tetragonal ordered Cu4Sn0.5Ge0.5 [P422, #89] | PET-OMAD-S (machine-learned potential) | heat of formation 0.1 eV atom⁻¹
Au5Ag, (10-10) film, about 9 Å thick ({11-20} on the underlying hexagonal axes) | HSE06 | computed energy gap 0.0 eV
tetragonal Bi2O2Te [I4/mmm, #139], sulfur-on-tellurium substitution, 1 in every 5 substituted | HSE06 | near-Fermi-level density of states (DOS, window half-width ≈ 0.4 eV) 0.010 states/eV per atom
Co2ZrGe2 [I4/mmm], (100) surface, 7.5 Å film | r2SCAN+rVV10 | near-Fermi-level density of states (DOS, window half-width ≈ 0.2 eV) 0.995 states/eV per atom
wolframite-type NiWO4, indium-on-nickel substitution, 1 in every 4 substituted | r²SCAN (remark: not the ground state) | energy of substitution -0.2 eV
monoclinic FePtSb6 [C2/m, #12] | M08-HX | computed widest gap in the density of states around EF 2.484 eV | computed E_LUMO − E_HOMO 2.484 eV
cubic HfRhNi4 [F-43m, #216], iridium-on-rhodium substitution, 1 in every 4 substituted | PBEsol | near-Fermi-level density of states (DOS, window half-width ≈ 0.4 eV) 1.387 states/eV per atom
Co3Ni3Si4 [Pmm2] | HSE12s | near-Fermi-level density of states (DOS, window half-width ≈ 0.4 eV) 0.240 states/eV per atom | spin polarization P close to the Fermi level -5.96 % | largest local magnetic moment (spin contribution) 1.901 μB
Ag7Cu3 [P4/mmm] | PBEsol | atomic volume 15 A^3/atom
monoclinic ordered In0.75Ga0.25Se [Pm, #6], freestanding sheet, 2L | LDA | CBM effective mass 0.15 m_0
InGa4P3NSb [Cm] | PET-OMat-S (machine-learned potential) | polycrystalline transverse sound velocity 2.829 km/s | Debye temperature from elastic constants 339.1 K
tetragonal Ca2Pt3InAl4 [P-4m2, #115], neutral vacancy on the platinum sublattice (5-fold site), 30 atoms/cell | TASK | near-Fermi-level density of states (DOS, window half-width ≈ 0.4 eV) 0.415 states/eV per atom
monoclinic TaTi2Ni3Al18 [C2, #5] | EAM (force field) | isotropic shear modulus μ (Hill approximation) 32.31 GPa | modulus of elasticity (Hill average) 85.07 GPa | highest Γ-point phonon frequency of the simulation cell 304.5 cm^-1 | ΔH_mix relative to TiNiAl6 (C2) and TaNiAl6 (C2) -0.575 meV per atom | Poisson's ratio (Hill) 0.317 | polycrystalline longitudinal elastic wave velocity vl 5.456 km/s
cubic MgPtCu4 [F-43m, #216], silver-on-magnesium substitution, 1 in every 4 substituted | TM (remark: doubtful: the cell isn't fully relaxed) | near-Fermi-level density of states (DOS, window half-width ≈ 0.4 eV) 0.355 states/eV per atom
hcp Ba [P63/mmc, #194] | r²SCAN | near-Fermi-level density of states (DOS, window half-width ≈ 0.4 eV) 1.738 states/eV per atom
KCuHfS3 [Cmcm], neutral Hf-on-Cu antisite, 36-atom cell, from the pure elements | SevenNet-0+D3(BJ) (machine-learned potential) | energy of formation -1.2 eV
tetragonal BeAg2SnS4 [I-42m, #121], (1 0 0) surface, film thickness 10.5 Å | HISS (remark: doubtful: it includes the strain energy of another functional's geometry) | surface energy σ 0.8 J m⁻²
tetragonal FePtPdNi [I-4m2, #119] | PET-OMat-S (machine-learned potential) | single-crystal elastic constant C44 136.4 GPa | Poisson's ratio (Hill) 0.235 | polycrystalline longitudinal elastic wave velocity vl 4.664 km/s | polycrystalline transverse sound velocity 2.746 km/s | Debye temperature from elastic constants 384.8 K
orthorhombic In6GaP7 [Imm2, #44] | mBJ | computed widest gap in the density of states around EF 1.617 eV | computed E_LUMO − E_HOMO 1.617 eV
monoclinic Ta2W3S5Se5 [Cm, #8], phosphorus-on-selenium substitution (site 1 of 5), 1 in every 15 substituted | r2SCAN+SOC (remark: doubtful: it includes the strain energy of another functional's geometry) | energy of substitution 1.3 eV
orthorhombic MnFePt2Ni4 [Pmm2, #25], gold-on-platinum substitution (next to 4 Mn, 6 Ni and 2 Pt), 1 in every 8 substituted | r²SCAN | near-Fermi-level density of states (DOS, window half-width ≈ 0.4 eV) 0.493 states/eV per atom | spin polarization P close to the Fermi level -39.05 % | net spin magnetic moment per cell 42.73 μB | largest local magnetic moment (spin contribution) 3.947 μB
tetragonal TiTa2Fe3 [P4/mmm, #123], neutral vacancy on the titanium sublattice, 24 atoms/cell | r2SCAN+rVV10 (remark: doubtful) | near-Fermi-level density of states (DOS, window half-width ≈ 0.4 eV) 0.814 states/eV per atom | spin polarization P close to the Fermi level 14.93 % | net spin magnetic moment per cell 13.32 μB | largest local magnetic moment (spin contribution) 2.046 μB
orthorhombic CePd2Al2 [Cmme, #67], silver-on-palladium substitution (4-fold site), 1 in every 12 substituted | PBEsol+D3(BJ) | near-Fermi-level density of states (DOS, window half-width ≈ 0.4 eV) 2.055 states/eV per atom | spin polarization P close to the Fermi level 39.29 % | net spin magnetic moment per cell 4.027 μB | largest local magnetic moment (spin contribution) 0.564 μB
Mn3Rh, (111) thin film, ca. 8 Å thick, outermost manganese exchanged for iron | HSEsol | spin polarization P close to the Fermi level -50.72 % | largest local magnetic moment (spin contribution) 3.788 μB
fcc Co | PBEsol+SOC | computed energy gap 0.0 eV [measured: band gap = 0 eV (A1, metallic, no gap)]
cubic TiRuRhAl [F-43m, #216], (1 1 0) surface, film thickness 10.6 Å | r2SCAN+rVV10 (remark: doubtful: it includes the strain energy of another functional's geometry) | surface energy σ 3.0 J m⁻²
CdInSbSe, (11-20) thin film, around 9 Å in thickness, indices relative to the ordered structure's axes | PBEsol+D3 | valence band maximum below the vacuum level 5.1 eV
tetragonal Bi2O2Se [I4/mmm, #139], ruthenium-on-bismuth substitution, doped with 10% ruthenium | HSE06 | computed widest gap in the density of states around EF 0.708 eV | computed E_LUMO − E_HOMO 0.000 eV | net spin magnetic moment per cell 1 μB | largest local magnetic moment (spin contribution) 1.100 μB
Cu3Au-type TaIr3, scandium-on-tantalum substitution, 1 in every 8 substituted | MS-B86bl (remark: doubtful: it includes the strain energy of another functional's geometry) | energy of substitution 0.0 eV
hexagonal YCo3Ga2 [P6/mmm, #191], neutral vacancy on the yttrium sublattice (18-fold site), 36 atoms/cell | PBEsol | average outward movement of the atoms coordinating the defect site -0.034 angstrom | maximum host-atom displacement 0.185 angstrom
ZrCo2Ni4 [I4/mmm], (101) surface, 11.0 Å film | PBEsol | mean nearest-neighbour distance 2.361 angstrom | slab thickness between the outermost nuclei 9.441 angstrom | smallest interatomic separation 2.278 angstrom
monoclinic Si3Ge2Sn [Pm, #6], indium-on-silicon substitution (site 5 of 6), 1 in every 12 substituted | LDA | computed E_LUMO − E_HOMO 0.000 eV